Computed values

Q: What does AM05 give for Hf2BiAs (space group R-3m)?
A: The elastic modulus C13 is 89.74 GPa, the elastic modulus C33 is 166.6 GPa, the elastic modulus C44 is 77.94 GPa, the VRH Poisson's ratio is 0.312, the isotropic aggregate V_P is 3.824 km/s and the v_t (polycrystal) is 1.998 km/s.